Crystal	System	Theory	Remark	ΔE_v relative to wurtzite (anion alignment) [eV]	CBO with respect to the wurtzite phase (anion-aligned, positive if higher than in wurtzite) [eV]
zb-GaN:Ca,Si with Ca on 12.5% and Si on 12.5% of cation sites	σ = 0, single SQS configuration, Ga36Ca6Si6N48	HSE06 on r²SCAN+rVV10 geometries	not checked against measurements	-0.15	-0.06
rock salt ZnO with Mg on 50% of the cation sites	stress-free, one quasi-random Zn24Mg24O48 cell	HSE06 on r²SCAN+rVV10 geometries	not checked against measurements	0.60	0.80
cubic (zinc blende) AlN with 8.33% cation substitution by Hf and 8.33% anion substitution by C	σ = 0, single SQS configuration, Al44Hf4C4N44	HSE06 on r²SCAN+rVV10 geometries	not checked against measurements	0.08	-0.74
Sb-substituted GaN in the rocksalt structure (Sb cation-site fraction 8.33%)	σ = 0, single SQS configuration, Ga44Sb4N48	HSE06 on r²SCAN+rVV10 geometries	not checked against measurements	0.29	-0.85
zb-GaN:Sc with Sc on 20.8% of cation sites	σ = 0, single SQS configuration, Ga38Sc10N48	HSE06 on r²SCAN+rVV10 geometries	not checked against measurements	-0.11	-0.18
layered h-Al0.67Sc0.33N (constrained flat) with 18.8 cat.% Ca and charge-compensating nitrogen vacancies (6.25% of N sites)	σ = 0, single SQS configuration, Al23Sc16Ca9N45	HSE06 on r²SCAN+rVV10 geometries	not checked against measurements	0.29	-0.58
layered hexagonal (held flat) ZnO with Mg on 33.3% of the cation sites	stress-free, one quasi-random Zn32Mg16O48 cell	HSE06 on r²SCAN+rVV10 geometries	not checked against measurements	0.30	0.12
Sc-substituted GaN in the rocksalt structure (Sc cation-site fraction 50%)	σ = 0, single SQS configuration, Ga24Sc24N48	HSE06 on r²SCAN+rVV10 geometries	not checked against measurements	1.04	0.09
zinc blende AlN with Ca on 12.5% of the cation sites and Si on 12.5% of the cation sites	stress-free, one quasi-random Al36Ca6Si6N48 cell	HSE06 on r²SCAN+rVV10 geometries	not checked against measurements	-0.19	-0.56
AlN:Zn,Hf (4.17 and 4.17 cat%, respectively), layered hexagonal structure with the layers fixed flat	σ = 0, single SQS configuration, Al44Zn2Hf2N48	HSE06 on r²SCAN+rVV10 geometries	not checked against measurements	0.88	0.20
zb-Al0.75Sc0.25N:In with In on 12.5% of cation sites	σ = 0, single SQS configuration, Al30Sc12In6N48	HSE06 on r²SCAN+rVV10 geometries	not checked against measurements	-0.15	-0.33
layered hexagonal (held flat) Zn0.67Mg0.33O with uncompensated vacancies on 2.08% of the O sites	σ = 0, single SQS configuration, Zn32Mg16O47	HSE06 on r²SCAN+rVV10 geometries	not checked against measurements	0.76	0.22
GaN:Mg,Nb (25 and 12.5 cat%, respectively), layered hexagonal structure with the layers fixed flat	σ = 0, single SQS configuration, Ga30Mg12Nb6N48	HSE06 on r²SCAN+rVV10 geometries	not checked against measurements	-0.02	-0.43
layered hexagonal (held flat) Al0.75Sc0.25N with In on 4.17% of the cation sites	stress-free, one quasi-random Al34Sc12In2N48 cell	HSE06 on r²SCAN+rVV10 geometries	not checked against measurements	1.25	-0.36
NaCl-type Al0.67Sc0.33N with calcium substituting for 6.25% of the cations and charge-balancing vacancies at 2.08% of the nitrogen positions	σ = 0, single SQS configuration, Al29Sc16Ca3N47	HSE06 on r²SCAN+rVV10 geometries	not checked against measurements	1.01	-0.71
Lu-doped layered hexagonal Ga0.75Sc0.25N (4.17% of cation sites, layers held flat)	σ = 0, single SQS configuration, Ga34Sc12Lu2N48	HSE06 on r²SCAN+rVV10 geometries	not checked against measurements	0.86	-0.11
B-doped layered hexagonal Ga0.75Sc0.25N (12.5% of cation sites, layers held flat)	σ = 0, single SQS configuration, Ga30Sc12B6N48	HSE06 on r²SCAN+rVV10 geometries	not checked against measurements	-0.01	-0.26
zb-Al0.75Sc0.25N:B with B on 4.17% of cation sites	σ = 0, single SQS configuration, Al34Sc12B2N48	HSE06 on r²SCAN+rVV10 geometries	not checked against measurements	-0.06	-0.71
layered hexagonal (held flat) AlN with Mg on 12.5% of the cation sites and Ti on 12.5% of the cation sites	stress-free, one quasi-random Al36Mg6Ti6N48 cell	HSE06 on r²SCAN+rVV10 geometries	not checked against measurements	0.46	0.12
layered hexagonal (held flat) GaN with Zn on 4.17% of the cation sites and Ta on 2.08% of the cation sites	stress-free, one quasi-random Ga45Zn2TaN48 cell	HSE06 on r²SCAN+rVV10 geometries	not checked against measurements	0.36	-0.01
layered hexagonal (held flat) Al0.67Sc0.33N with Ca on 2.08% of the cation sites and O on 2.08% of the anion sites	stress-free, one quasi-random Al31Sc16CaN47O cell	HSE06 on r²SCAN+rVV10 geometries	not checked against measurements	1.24	-0.59
layered hexagonal (held flat) AlN with Ca on 18.8% of the cation sites and compensating vacancies on 6.25% of the N sites	stress-free, one quasi-random Al39Ca9N45 cell	HSE06 on r²SCAN+rVV10 geometries	not checked against measurements	0.75	0.66
Y-doped layered hexagonal AlN (4.17% of cation sites, layers held flat)	σ = 0, single SQS configuration, Al46Y2N48	HSE06 on r²SCAN+rVV10 geometries	not checked against measurements	1.22	0.25
rock salt Al0.67Sc0.33N with Be on 8.33% of the cation sites and O on 8.33% of the anion sites	stress-free, one quasi-random Al28Sc16Be4N44O4 cell	HSE06 on r²SCAN+rVV10 geometries	not checked against measurements	0.76	-0.72
Er-doped layered hexagonal AlN (4.17% of cation sites, layers held flat)	σ = 0, single SQS configuration, Al46Er2N48	HSE06 on r²SCAN+rVV10 geometries	not checked against measurements; 4f levels left out	1.25	0.26
layered hexagonal (held flat) GaN with Sc on 16.7% of the cation sites, with the dopants confined to every second basal plane	stress-free, Ga40Sc8N48 cell	HSE06 on r²SCAN+rVV10 geometries	not checked against measurements	0.77	-0.29
zb-Al0.75Sc0.25N:Ca,Zr with Ca on 2.08% and Zr on 2.08% of cation sites	σ = 0, single SQS configuration, Al34Sc12ZrCaN48	HSE06 on r²SCAN+rVV10 geometries	not checked against measurements	0.28	-0.94
rock-salt Zn0.67Mg0.33O with 2.08% Sn substitution and 2.08% compensating cation vacancies (both per cation site)	σ = 0, single SQS configuration, Zn30Mg16SnO48	HSE06 on r²SCAN+rVV10 geometries	not checked against measurements	0.08	0.66
magnesium and silicon co-doped GaN, rocksalt phase, at 16.7% and 16.7% of the cation sites, respectively	σ = 0, single SQS configuration, Ga32Mg8Si8N48	HSE06 on r²SCAN+rVV10 geometries	not checked against measurements	-0.29	-0.64
magnesium and tantalum co-doped AlN, rocksalt phase, at 25% and 12.5% of the cation sites, respectively	σ = 0, single SQS configuration, Al30Mg12Ta6N48	HSE06 on r²SCAN+rVV10 geometries	not checked against measurements	-0.04	-0.44
Sb-doped layered hexagonal AlN (16.7% of cation sites, layers held flat)	σ = 0, single SQS configuration, Al40Sb8N48	HSE06 on r²SCAN+rVV10 geometries	not checked against measurements	-0.20	0.04
Ga-substituted Al0.83Sc0.17N in the rocksalt structure (Ga cation-site fraction 33.3%)	σ = 0, single SQS configuration, Al24Ga16Sc8N48	HSE06 on r²SCAN+rVV10 geometries	not checked against measurements	0.76	-0.09